Computed values

| crystal | space group | functional | rms displacement along one axis at 298 K (Ba) [Å] | rms displacement along one axis at 298 K (Ir) [Å] | rms displacement along one axis at 298 K (Ta) [Å] | rms displacement along one axis at 298 K (O) [Å] |
|---|---|---|---|---|---|---|
| Ba2IrTaO6 | Fm-3m | DFT (r2SCAN) | 0.072 | 0.046 | 0.051 | 0.077 |